| Compound | Space group | Case | Method | Remark | Result |
|---|---|---|---|---|---|
| hexagonal Laves phase Be2Re | - | - | TASK | not checked against measurements | ρλ along the a axis at constant λ 11.0 ×10⁻¹⁶ Ω m²; ρ₀λ product along c (constant mean free path approximation) 7.49 ×10⁻¹⁶ Ω m²; directionally averaged resistivity–mean free path product, constant-λ approximation 9.53 ×10⁻¹⁶ Ω m² |
| baddeleyite-type hafnia | - | sulfur replacing oxygen, O sublattice position coordinated by 3 Hf atoms, mean separation 2.08 Å, total spin magnetization 0 μB (charge state 0), 1 μB (charge state -1) | DFT (r2SCAN) | one charge would lose its carrier to a band; this method missed its lab check | (0/-) acceptor level above the valence band 4.70 eV; (0/-) acceptor level below the conduction band -0.11 eV |
| aluminum cluster (n = 5) on a graphene support | - | prior to any reaction with the substrate | DFT (PBEsol) | the same calculation in r2SCAN+rVV10 missed its lab check; a larger cell may hold a lower, longer shape | energy of the heaped or upright form less the flat-lying form -0.30 eV |
| Ru(0001) surface with a 1/4 ML p(2×2) oxygen adlayer in hcp hollow sites | - | surface Ru atom (bonded to H and 9 Ru, and to Si of the adsorbate; 1.1 Å below the adsorbate-free surface's top heavy atom) beside reacted SiH2(NMe2)2 (split into C4H12N2Si (on O and Ru) and 2 × H (on Ru)), coverage 0.99 × 10¹⁴ cm⁻² | r2SCAN ΔSCF on r2SCAN+rVV10 geometries | its lab check passed, but had no case like this; other products may be lower | Ru 3d5/2 XPS peak position on a Fermi-referenced binding-energy scale calibrated with one measured line 279.70 eV; Ru 3d5/2 binding energy shift relative to the substrate peak -0.29 eV; Ru 3d5/2 initial-state shift vs. the substrate line -0.43 eV; final-state (screening) contribution to the Ru 3d5/2 binding energy shift from the substrate line 0.14 eV |
| substitutional N at the O site in a-InGaZnO with In:Ga:Zn = 1:1:2 | - | O site, original bond lengths Zn–O 1.98 Å, In–O 2.11 Å, Zn–O 2.13 Å, In–O 2.21 Å | HISS | a learned potential made the glass; not checked against measurements, and a related check on crystals missed; a single hole may be bound too weakly; one site in one model | effective two-electron correlation energy (U_eff) 0.15 eV |
| hydroxylated bixbyite Y2O3(111) with 3.1 bridging OH/nm² | - | reaction O-H* + HfCl4 → O-HfCl3* + HCl (first ligand exchange), 1.94 nm² slab cell | r2SCAN+rVV10 | the saddle may be that of another motion | ZPE contribution to the surface reaction barrier E_a, referenced to the adsorbed reactant -0.12 eV; difference in zero-point energy between the transition state and the separated reactants -0.07 eV |
| N_Si defect in the terminating Si plane of the C54 TiSi2(111) surface | - | c > b > a cell setting, N does not stay on the site when relaxed | BEEF-vdW on rescaled rev-vdW-DF2 geometries | the same calculation in rev-vdW-DF2 missed its lab check on pure metals; the clean surface is partly reconstructed | substitution energy of N for Si (N referenced to gas-phase NH3 minus 3/2 H2, Si to solid Si) 0.54 eV |
| gaseous Al(CH3CH(CH2)CH3)2Cp | - | - | PBE0-D3(BJ) | - | closest aluminum-carbon contact between central atom and ligand 1.982 Å; longest Al–C coordination bond length at the Al centre 2.323 Å; IAO charge on the central Al 1.10 e; QTAIM charge on the central Al atom 2.31 e |
| amorphous multicomponent oxide with In, Ga and Zn cations in a mole ratio of 5:1:6 | - | O atom (bonded to 1 In, 1 Ga and 2 Zn; 2.82 Å from the defect) at an O vacancy (charge 0; the missing O was bonded to 1 In, 1 Ga and 1 Zn; nearest metals Zn at 1.5 Å, Ga at 1.7 Å, In at 2.7 Å, Zn at 3.2 Å and Zn at 3.4 Å) | DFT (r2SCAN) | not checked against measurements; a learned potential made the glass; it may ionize in a larger cell; with the core hole its sign may differ | initial-state O 1s core-level shift (CLS) from the mean O binding energy in the defect-free film 0.27 eV; ΔE_B(O 1s, initial state) with respect to the same site in the defect-free cell 0.04 eV |
| ZnInGaO4 (indium gallium zinc oxide) | #160 | hafnium replacing zinc | DD-RSH-CAM | a further charge may be stable | maximum stable charge state 2 e; minimum stable charge q_min 0.00 e |
| a-GaZnO (Ga:Zn = 1:1) | - | O atom (neighbours Ga at 1.85 Å (which has 4 O), Ga at 1.85 Å (3 O), Zn at 1.96 Å (4 O); 3.36 Å from the defect) at an O vacancy (charge +1; the missing O was bonded to 3 Ga; nearest metals Ga at 1.8 Å, Ga at 2.0 Å, Ga at 2.1 Å, Zn at 3.3 Å and Zn at 3.6 Å) | DFT (r2SCAN) | a learned potential made the glass; this form is never the stable one in HSE06 | spin-up minus spin-down s-electron count in the atomic PAW sphere 0.008 electrons; α minus β p-electron population in the atom's PAW sphere 0.065 electrons |
| HfZrO4 (HZO) | #7 | carbon replacing oxygen next to an oxygen vacancy defect, polar orthorhombic phase, Hf and Zr in alternate (001) planes, charge +1, spin 1/2, on the O site with 2 Hf and 2 Zr at a mean 2.19 Å and the O site with 2 Hf and 2 Zr at a mean 2.19 Å, about C1 symmetry, nucleus: Zr with 6 O at 2.06 to 2.37 Å and 1 C at 2.45 Å, 2.45 Å from the atom with the most spin | hybrid DFT (HSE06) | this charge is never the stable one; the isotropic part lacks core polarization | ⁹¹Zr anisotropic hyperfine coupling constant b (A∥ = a + 2b) -7.98 MHz |
| acac ligand loss from AlH(acac)* to give AlH* and acac* on IrAl(110) with Al/Ir termination | - | acac: acetylacetonate | RPBE//rev-vdW-DF2 | a bond is so stretched that an adsorbate may be little more than its pieces; the saddle has no imaginary mode on a rigid slab; the surface itself rearranges; the barrier may be far too high, as the path may not begin at the reactant's lowest pose | activation energy (E_a) relative to the adsorbed reactant state 3.06 eV |
| Hf0.5Zr0.5O2:(Gd,Nb) in the polar Pca2₁ phase, on 12.5% and 12.5% of cation sites respectively | - | stress-free boundary conditions, one quasirandom Hf12Zr12Gd4Nb4O64 simulation cell, whole-cell polarization switching that swaps polar and spacer layers | DFT (r2SCAN) | the same calculation in r2SCAN+rVV10 missed its lab check; real films switch at far lower fields | intrinsic coercive field from the maximum slope of the switching path, forward 5.6 MV/cm; theoretical intrinsic coercivity from the steepest slope of the polarization-reversal path, backward 9.5 MV/cm |
| c-boron nitride | - | nitrogen self-interstitial, charge 0, spin 1/2, about D2 symmetry, nucleus: N with 4 B at 1.53 to 1.58 Å, 2.24 Å from the atom with the most spin, mean of 4 alike | hybrid DFT (HSE06) | - | net p-electron spin within the atom's projector augmented-wave sphere 0.025 electrons |
| gas-phase dissociation CMe4 → tBu + CH3 | - | parent molecule: neopentane | B2GP-PLYP-D3(BJ)//ωB97X-D3(BJ) | not checked against measurements | 0 K bond dissociation energy 3.56 eV |
| amorphous Si3N4 with surface densities of 4.3 NH2 and 4.3 NH per nm² | - | reaction N-H* + SiH3(nBu) → N-SiH2(nBu)* + H2 (SiH3(nBu) = butylsilane), 1.16 nm² surface unit cell, gas-phase pressure of 10 Pa | transition-state theory on rev-vdW-DF2//r2SCAN+rVV10 | this method missed its lab check on sticking probabilities; its edge-sharing tetrahedra may be unusually reactive; one patch of a glass that a learned potential made; the slab has a lower form | Arrhenius parameter E_a for the rate constant from the adsorbed state at 250 °C 1.38 eV; base-10 logarithm of the unimolecular rate constant from the adsorbed state in s⁻¹ at 250 °C -1.7; log k_b (base 10, backward reaction, s⁻¹) at 250 °C -7.1; log10 of the reactive uptake coefficient at 250 °C -14.3 |
| Mo(NH2)Cl(a) + H(a) → Mo(NH2)(a) + HCl(a) step on a β-Mo2N(001) slab with both Mo and N in the terminating layer | - | - | harmonic transition-state theory on optB88-vdW//rev-vdW-DF2 | the same calculation in rev-vdW-DF2 missed its lab check on barriers; the saddle is only one stage's, and another may be higher; DFT didn't follow the whole path | log10 of the site-normalized backward rate constant in s⁻¹ at unit coverages, 300 °C 9.9 |
| a free-standing (100) film of 6 cation layers cut from rutile (P42/mnm) TiO2 | - | in-plane lattice relaxed, with areas as cut, bare | r2SCAN on r2SCAN+rVV10 geometries | not checked against measurements; these methods wrongly put other TiO2 phases below rutile | total energy minus that of the bulk rutile (P42/mnm) phase 249.9 meV per cation |
| second transition state in the aqueous cleavage of the Si-H bond of SiH3-H by HF | - | 3 further explicit waters, etchant at 1 mol/L, associative path; at this point: Si-H breaks and H transfer | B3LYP-D4/C-PCM | - | silicon–hydrogen separation along the bond to the leaving group 1.722 Å; imaginary-mode frequency ν_i (magnitude) 889 cm^-1 |
| OH-terminated m-ZrO2(-111) (4.5 bridging OH nm⁻²) | - | C atom (bonded to O and 2 C, and to O of the surface) of intact adsorbed hexafluoroacetylacetone (enol), coverage 0.75 × 10¹⁴ cm⁻² | r2SCAN on r2SCAN+rVV10 geometries | at best metastable, as a reacted form is lower; a bond of the surface opens | Bader atomic charge q(C) in the electronic ground state 1.13 e; QTAIM charge of C in the presence of the core hole, including the hole's charge -0.01 e; Bader electron gain ΔN of the adsorbate in response to core ionization (overestimates the transferred charge) 0.56 |
| gaseous GeHMeCl | - | name: chlorohydrido(methyl)germanium | r2SCAN-D4//ωB97X-D3(BJ) | not checked against measurements | vertical ionization potential 8.48 eV; IE_ad 7.50 eV; EA_vert 1.20 eV; adiabatic electron affinity EA_ad 2.03 eV; negative-ion vertical detachment energy 2.59 eV |
| W(NtBu)2(NMe2)2 adsorbed on amorphous SiO2 with 4.1 OH per nm² | - | associative (non-dissociative) adsorption at 0.34 nm⁻² | r2SCAN+rVV10 | one small patch, and a learned potential made the glass; the surface is metastable, as it has a lower form | Bader charge on the adsorbate (net, positive for electron loss) 0.14 e; VL shift upon adsorption -0.38 eV |
| reaction [NbO(OH)3(H2O)2] + H2O2 ⇌ [NbO(O2)(OH)(H2O)3] + H2O in aqueous solution | - | ligand, in any protonation state: peroxide | ωB97M-V/SMD//B3LYP-D4 with no outer waters | not checked against measurements, and ωB97M-V/SMD's mean absolute error on binding constants is 8.1 log units | decimal logarithm of the equilibrium constant K at 25 °C 2.8; standard free energy of reaction (ΔG°_r, 25 °C) -16.1 kJ/mol |